Computed values

Crystal	Symmetry	System	Method	Remark	Result	experiment
rhombohedral Sn2Cd2Sb3	R-3m, #166	start: r²SCAN	G0W0 from r²SCAN	-	hot-electron lifetime at 2 eV (G0W0) 10.5 fs; single-shot GW inelastic MFP of excited electrons at 2 eV 7.2 nm; G0W0 hole lifetime at 2 eV 5.3 fs; hole λ_inel (2 eV, G₀W₀) 3.9 nm; single-shot GW inelastic MFP of excited electrons at 5 eV 2.4 nm	-
hexagonal Pd5Ca	P6/mmm, #191	-	r2SCAN meta-GGA	-	total magnetic moment per atom 0.0 μ_B/atom	-
cubic Zr3LiN4	Pm-3m, #221	-	r²SCAN, from the optical spectrum	-	Drude plasma frequency 5.06 eV	-
orthorhombic GaCdCs3O4	P2_12_12_1, #19	-	HSE06 hybrid DFT	-	calculated band gap E_g 3.5 eV	-
triclinic Pt4TiZr2Hf	P1, #1	-	r2SCAN meta-GGA	-	ΔH_f -1.1 eV atom⁻¹	-
β-Ca3N2	-	-	HSE06 hybrid DFT	-	calculated band gap E_g 1.7 eV	Ca3N2 (α, anti-bixbyite, Ia-3): band gap 1.55 eV
monoclinic InZnCdSbTe2	Cm, #8	-	r²SCAN+rVV10	-	crystallographic density D_x 5.71 g/cc; ΔE vs. competing phases 34 meV/atom; cohesive energy 2.63 eV atom⁻¹	-
rhombohedral InCd	R-3m, #166	-	r²SCAN+rVV10	-	volume per atom 24 Å^3/atom	-
Ga3Ge2As3H4Cl4	P3m1	-	HSE06 hybrid DFT	-	calculated smallest valence-to-conduction band separation at the same k-point 1.64 eV; calculated fundamental gap including spin–orbit effects 1.54 eV	-
rhombohedral AlRu4TaTiSi	R3m, #160	-	HSE06 hybrid DFT	-	calculated smallest valence-to-conduction band separation at the same k-point 1.20 eV; crystallographic density D_x 10.38 g/cc; ΔE vs. competing phases 29 meV/atom	-
BaRu3O6	Cmcm	-	r2SCAN meta-GGA	the magnetic order is undecided	maximum local moment m_max 0.92 Bohr magnetons; magnetization 0.00 T; energy of the lowest non-ferromagnetic order relative to the ferromagnetic state 0.0 meV per magnetic atom	-
orthorhombic AlZn2PTe2	Cmc2_1, #36	-	r2SCAN meta-GGA	-	total magnetic moment per atom 0.0 μ_B/atom	-
monoclinic TiLiOF	Pc, #7	-	r2SCAN meta-GGA	-	total magnetic moment per atom 0.0 μ_B/atom	-
orthorhombic MnMgF4	Cmmm, #65	-	r²SCAN+U	the magnetic order is undecided	maximum local moment m_max 4.27 Bohr magnetons; magnetization 0.81 T; energy of the lowest non-ferromagnetic order relative to the ferromagnetic state 0.0 meV per magnetic atom	-
cubic Hf3ON3	Pm-3m, #221	-	r2SCAN meta-GGA	-	width of the transparency window above the lowest plasmon 0.00 eV; bandwidth of hyperbolic dispersion 0.00 eV; CIE 1976 a,b chroma 25; L* 39; redness (a*) 14; colour coordinate b* -21	-
rhombohedral Ni3SiO6	R3, #146	-	r²SCAN+U	-	calculated band gap E_g 1.2 eV	-